{"compound": "monoclinic rubidium tantalate", "system": "N atom occupying an O lattice site (site 2 of 4), 8.33% N substitution", "method": "DFT-PBEsol", "net spin moment of the cell [μB]": 1, "largest spin moment on one atom [μB]": 0.474}
{"compound": "Al3AsSb2", "space_group": "Cm", "system": "neutral Al vacancy (next to 1 As and 3 Sb), 30-atom host supercell", "method": "DFT-PBE", "net spin moment of the cell [μB]": 0.969, "largest spin moment on one atom [μB]": 0.131}
{"compound": "MgMnO3", "space_group": "R-3", "system": "Ga atom occupying a Mg lattice site, 1 out of 8", "method": "DFT-PBEsol", "net spin moment of the cell [μB]": 0.958, "largest spin moment on one atom [μB]": 2.778}
{"compound": "tetragonal zirconia", "system": "Nb atom occupying a Zr lattice site, 1 out of 8", "method": "DFT-PBE", "net spin moment of the cell [μB]": 1, "largest spin moment on one atom [μB]": 0.751}
{"compound": "BiTeCl", "space_group": "P63mc", "system": "neutral Cl interstitial, under +1.6% of biaxial strain in the (0001) plane (on the ordered crystal's own axes), 24-atom cell", "method": "r2SCAN+D4", "remark": "doubtful: the moment doesn't fit the electron count, so bands are partly filled on this k-mesh", "net spin moment of the cell [μB]": 0.556, "largest spin moment on one atom [μB]": 0.086}
{"compound": "Li2CrF6", "space_group": "P4_2/mnm", "system": "Fe atom occupying a Cr lattice site, 1 out of 4", "method": "DFT-PBEsol", "net spin moment of the cell [μB]": 10, "largest spin moment on one atom [μB]": 3.307}
{"compound": "Sr2NiTeO6", "space_group": "I4/m", "system": "Ca substituting for Sr, 1 in 6", "method": "DFT-PBEsol", "remark": "not the ground state", "net spin moment of the cell [μB]": 6.002, "largest spin moment on one atom [μB]": 1.538}
{"compound": "Hf3S5Se", "space_group": "P3m1", "system": "neutral Se vacancy, 36-atom cell", "method": "rev-vdW-DF2", "remark": "doubtful: the moment doesn't fit the electron count, so bands are partly filled on this k-mesh", "net spin moment of the cell [μB]": 1.219, "largest spin moment on one atom [μB]": 0.160}
{"compound": "GaAlN2", "space_group": "I-42d", "system": "Zn substituting for Al, 1 in 8", "method": "DFT-PBE", "remark": "doubtful", "net spin moment of the cell [μB]": 0.331, "largest spin moment on one atom [μB]": 0.053}
{"compound": "α-cristobalite germanium dioxide", "space_group": "P4_12_12", "system": "Ga atom occupying a Ge lattice site, 25% Ga substitution", "method": "DFT-PBEsol", "net spin moment of the cell [μB]": 1, "largest spin moment on one atom [μB]": 0.187}
{"compound": "InGaAl2O6", "space_group": "R3", "system": "W atom occupying an In lattice site, 1 out of 4", "method": "DFT-PBE", "net spin moment of the cell [μB]": 2.927}
{"compound": "lithium chromate", "space_group": "Cmcm", "system": "neutral Li vacancy (6-fold site), 28-atom host supercell", "method": "r2SCAN+rVV10", "remark": "doubtful", "net spin moment of the cell [μB]": 0.988}